Calculated properties

We ran r2SCAN+rVV10 with HSE06 band edges on MgCu₂(110) on SrBiO₃(010) (remark: this method failed a lab check: a barrier's change between two metals on one substrate) and found that its Schottky barrier Φn is -0.281 eV and its Schottky barrier Φp is 1.37 eV.

When P6/mmm YSi2(10-10) on P-4m2 AlInAs2(100) [zincblende (110)] is calculated with r2SCAN+rVV10 with HSE06 band edges (remark: this method failed a lab check: a barrier's change between two metals on one substrate), the Schottky barrier Φn is 0.344 eV and the Schottky barrier Φp is 1.05 eV.

We ran r2SCAN+rVV10 with HSE06 band edges on Nb₂C(100) on ScAlN₂(100) [wurtzite (11-20)] (remark: this method failed a lab check: a barrier's change between two metals on one substrate) and found that its Schottky barrier Φn is 1.49 eV and its Schottky barrier Φp is 2.72 eV.

We ran r2SCAN+rVV10 with HSE06 band edges on the Sc(10-10)/single-layer MoS₂ contact (remark: the sheet didn't stay whole; this method failed a lab check: a barrier's change between two contacts, against spectra) and found that its Schottky barrier Φn is 0.858 eV and its Schottky barrier Φp is 1.22 eV.

We ran r2SCAN+rVV10 with HSE06 band edges on PaAs₂(001) on SrBi₂Ta₂O₉(100) (remark: this method failed a lab check: a barrier's change between two metals on one substrate) and found that its Schottky barrier Φn is 0.304 eV and its Schottky barrier Φp is 3.43 eV.

When CuPd(110)/TiO₂(101) (rutile type) is calculated with r2SCAN+rVV10 with HSE06 band edges, the Schottky barrier Φn is 0.686 eV.

When P-6m2 MoP(10-10) on P21 HfZrO4(001) [ferroelectric hafnia (100)] is calculated with r2SCAN+rVV10 with HSE06 band edges (remark: this method failed a lab check: a barrier's change between two metals on one substrate), the Schottky barrier Φn is 1.59 eV and the Schottky barrier Φp is 4.13 eV.

We ran r2SCAN+rVV10 with HSE06 band edges on P63/mmc Hf2S(0001) on P63/mmc CuAlO2(10-10) (remark: this method failed a lab check: a barrier's change between two metals on one substrate) and found that its Schottky barrier Φn is 1.22 eV and its Schottky barrier Φp is 2.28 eV.

When I4/m Ta4N5(001) on Fm-3m Xe(100) is calculated with r2SCAN+rVV10 with HSE06 band edges (remark: this method failed a lab check: a barrier's change between two metals on one substrate), the Schottky barrier Φn is 1.29 eV and the Schottky barrier Φp is 5.68 eV.

We ran r2SCAN+rVV10 with HSE06 band edges on CoSi(100) on InP(100), coincidence cell 2 (remark: this method failed a lab check: a barrier's change between two metals on one substrate) and found that its Schottky barrier Φn is 0.307 eV and its Schottky barrier Φp is 1.07 eV.

We ran r2SCAN+rVV10 with HSE06 band edges on Pm-3m YMg(100) on Fm-3m CaO(100) (remark: this method failed a lab check: a barrier's change between two metals on one substrate) and found that its Schottky barrier Φn is 0.330 eV and its Schottky barrier Φp is 4.98 eV.

We ran r2SCAN+rVV10 with HSE06 band edges on Pm-3m MgAg(100) on I-42m Cu2WS4(001) (remark: this method failed a lab check: a barrier's change between two metals on one substrate) and found that its Schottky barrier Φn is 0.490 eV and its Schottky barrier Φp is 1.81 eV.

We ran r2SCAN+rVV10 with HSE06 band edges on TiN(100) on In₄Se₃(010) (remark: this method failed a lab check: a barrier's change between two metals on one substrate) and found that its Schottky barrier Φn is -0.159 eV and its Schottky barrier Φp is 0.782 eV.

When YSi(111) on BaGeO₃(001) is calculated with r2SCAN+rVV10 with HSE06 band edges (remark: this method failed a lab check: a barrier's change between two metals on one substrate), the Schottky barrier Φn is 0.550 eV and the Schottky barrier Φp is 4.95 eV.

We ran r2SCAN with HSE06 band edges on Tl/AlSb(110) (remark: this method failed a lab check: a barrier's change between two contacts on one III–V crystal; this method failed a lab check: a barrier's change between two nitrides or other such compounds on Si or Ge) and found that its Schottky barrier Φn is 1.17 eV and its Schottky barrier Φp is 0.406 eV.

We ran r2SCAN+rVV10 with HSE06 band edges on RuAl(110) on GdAlO₃(100) (remark: this method failed a lab check: a barrier's change between two metals on one substrate; 4f levels left out) and found that its Schottky barrier Φn is 2.75 eV and its Schottky barrier Φp is 4.09 eV.

When hexagonal C(0001) on ZnSiN₂(100) is calculated with r2SCAN+rVV10 with HSE06 band edges (remark: this method failed a lab check: a barrier's change between two metals on one substrate), the Schottky barrier Φn is 2.58 eV and the Schottky barrier Φp is 2.30 eV.

When the TaSe₂/single-layer WS₂ contact is calculated with r2SCAN+rVV10 with HSE06 band edges (remark: this method failed a lab check: a barrier's change between two contacts, against spectra), the Schottky barrier Φn is 1.67 eV and the Schottky barrier Φp is 0.400 eV.

When the WSi₂(110)/single-layer α-In₂Se₃ (octahedral In down) contact is calculated with r2SCAN+rVV10 with HSE06 band edges (remark: the sheet didn't stay whole; this method failed a lab check: a barrier's change between two contacts, against spectra), the Schottky barrier Φn is -0.558 eV and the Schottky barrier Φp is 2.10 eV.

When monolayer ZrSe2 on Os(0001) is calculated with r2SCAN+rVV10 with HSE06 band edges (remark: the sheet didn't stay whole; this method failed a lab check: a barrier's change between two contacts, against spectra), the Schottky barrier Φn is 0.448 eV and the Schottky barrier Φp is 0.594 eV.

When Pm-3n W(100) on P2/c InTaO4(010) is calculated with r2SCAN+rVV10 with HSE06 band edges (remark: this method failed a lab check: a barrier's change between two metals on one substrate), the Schottky barrier Φn is 1.56 eV and the Schottky barrier Φp is 3.80 eV.